{"compound": "monoclinic ZrO2", "space_group": "P21/c", "system": "Ge on Zr's site next to Ti on Zr's site, charge -2, atom: Ti with 7 O at 1.85 to 2.37 Å, part of the defect", "method": "r²SCAN ΔSCF", "remark": "such values missed their lab check, which had only other elements", "initial-state component of the Ti 2p XPS chemical shift, referenced to titanium substituting for zirconium in the 0 charge state [eV]": -0.64}